First-principles data

When the asymmetric 44.4° grain boundary (1 -11 5)/(-1 -1 1) (Σ21) in fcc Al is calculated with r²SCAN, the radius of the largest interstitial hole, to the nearest nucleus is 2.23 Å.

When the asymmetric 21.8° grain boundary (1 -5 3)/(1 -17 5) (Σ21) in CsCl-type NiAl is calculated with r²SCAN (remark: may depend on the cell's size), the radius of the largest interstitial hole, to the nearest nucleus is 2.02 Å.

When the Σ41 (910)[001] symmetric tilt grain boundary in fcc Cu is calculated with r²SCAN (remark: may depend on the cell's size), the radius of the largest interstitial hole, to the nearest nucleus is 2.04 Å.

We ran r²SCAN on the Σ3 (112)[1-10] symmetric tilt grain boundary in CsCl-type IrAl and found that its radius of the largest interstitial hole, to the nearest nucleus is 1.90 Å.

When the Σ17 (223) symmetric tilt GB about [1-10] in CsCl-type RhAl is calculated with r²SCAN, the radius of the largest interstitial hole, to the nearest nucleus is 2.20 Å.

When the asymmetric 68° grain boundary (6 1 -13)/(-6 5 -7) in D022 Al3Ti is calculated with r²SCAN, the radius of the largest interstitial hole, to the nearest nucleus is 2.20 Å.

When the Σ3 (552)/(112)[1-10] asymmetric tilt grain boundary in bcc Mo is calculated with r²SCAN, the radius of the largest interstitial hole, to the nearest nucleus is 2.13 Å.

When the (311) TB in β-Ga2O3 is calculated with r²SCAN (remark: a lower structure may exist), the radius of the largest interstitial hole, to the nearest nucleus is 2.03 Å.

When the (323) twin boundary in C11b-structured MoSi2 is calculated with r²SCAN, the radius of the largest interstitial hole, to the nearest nucleus is 2.05 Å.

When the Σ9 (221)[1-10] symmetric tilt grain boundary in CsCl-type RuAl is calculated with r²SCAN, the radius of the largest interstitial hole, to the nearest nucleus is 2.03 Å.

We ran r²SCAN on the Σ7 (21-30) twin boundary in WC-type WC and found that its radius of the largest interstitial hole, to the nearest nucleus is 1.88 Å.

We ran r²SCAN on the Σ29 (730)[001] symmetric tilt grain boundary in fcc Ir and found that its radius of the largest interstitial hole, to the nearest nucleus is 2.20 Å.

When the [010] symmetric tilt grain boundary with (201) boundary plane in C11b WSi2 is calculated with r²SCAN (remark: a lower structure may exist), the radius of the largest interstitial hole, to the nearest nucleus is 2.26 Å.

We ran r²SCAN on an fcc Rh bicrystal boundary of asymmetric tilt type, 25.9° about [111], plane pair (-9 16 -7)/(-1 1 0) and found that its radius of the largest interstitial hole, to the nearest nucleus is 2.19 Å.

When the Σ41 (540)[001] symmetric tilt grain boundary in rock-salt TiN is calculated with r²SCAN (remark: a lower structure may exist), the radius of the largest interstitial hole, to the nearest nucleus is 2.14 Å.

When the (32-51) TB in WC-type TaN is calculated with r²SCAN, the radius of the largest interstitial hole, to the nearest nucleus is 2.10 Å.

We ran r²SCAN on the (22-45)[1-100] symmetric tilt grain boundary in hcp Hf (remark: may depend on the cell's size; the boundary is a wide layer) and found that its radius of the largest interstitial hole, to the nearest nucleus is 2.25 Å.

When the Σ89 (994)[1-10] symmetric tilt grain boundary in bcc Ta is calculated with r²SCAN (remark: may depend on the cell's size), the radius of the largest interstitial hole, to the nearest nucleus is 2.24 Å.

We ran r²SCAN on the (42-63) twin boundary in hcp Ru and found that its radius of the largest interstitial hole, to the nearest nucleus is 2.19 Å.

When the (11-25)[1-100] symmetric tilt grain boundary in hcp Ti is calculated with r²SCAN (remark: r2SCAN puts another bulk phase lower; a lower structure may exist; may depend on the cell's size; the boundary is a wide layer), the radius of the largest interstitial hole, to the nearest nucleus is 2.08 Å.

When the Σ3 (112) twin boundary in B20 CoSi is calculated with r²SCAN (remark: r2SCAN probably overstates its magnetism), the radius of the largest interstitial hole, to the nearest nucleus is 1.85 Å.

When the Σ5 (430)/(100)[001] asymmetric tilt grain boundary in fluorite NiSi2 is calculated with r²SCAN, the radius of the largest interstitial hole, to the nearest nucleus is 2.45 Å.

We ran r²SCAN on the (10-12) TB in WC-type MoP and found that its radius of the largest interstitial hole, to the nearest nucleus is 2.06 Å.

When the Σ41 (540)[001] symmetric tilt grain boundary in fcc Ag is calculated with r²SCAN (remark: a lower structure may exist; may depend on the cell's size), the radius of the largest interstitial hole, to the nearest nucleus is 2.35 Å.